First-principles data

## IrF2* + H* → IrF* + HF* step on the (110) surface of IrAl with mixed Al/Ir termination
rev-vdW-DF2 results
remark: this method missed its lab check; the surface itself rearranges; a lower path, on which other bonds change too, may exist; only an estimate, as no saddle converged; further bonds break past the saddle
activation barrier from the separately adsorbed reactants: 1.36 eV